* V-doped β-Ga2O3 (C2/m, 8.33% of Ga sites substituted, 3.2×10²¹ cm⁻³), periodic supercell, dopant charge state q = 0, site next to 6 O, undoped r2SCAN cell parameters, SOC not included: LAK on r2SCAN geometries (remark: not checked against measurements) computed average majority-spin V d-level energy in the gap above the valence-band edge 2.12 eV, computed minimum energy of the spin-majority V d level in the band gap, measured from the valence band maximum 1.92 eV, computed maximum energy of the majority-spin V d-derived gap states above the VBM 2.32 eV, filling of the majority-spin V d level in the gap 100 %, V character of the majority spin in-gap V d level 86 %
* Si3Ge:V (P-4m2, [V] = 7.5×10²⁰ cm⁻³, 2.08% of Si sites), ordered alloy, neutral dopant supercell, mm2 site bonded to 2 Si and 2 Ge, cell not relaxed after doping (undoped r2SCAN lattice), no spin-orbit: LAK on r2SCAN geometries (remark: not checked against measurements; another form is close in energy, and other methods may prefer it) computed average majority-spin V d-level energy in the gap above the valence-band edge 0.54 eV, computed minimum energy of the spin-majority V d level in the band gap, measured from the valence band maximum 0.44 eV, computed maximum energy of the majority-spin V d-derived gap states above the VBM 0.60 eV, filling of the majority-spin V d level in the gap 0.0 %, V character of the majority spin in-gap V d level 86 %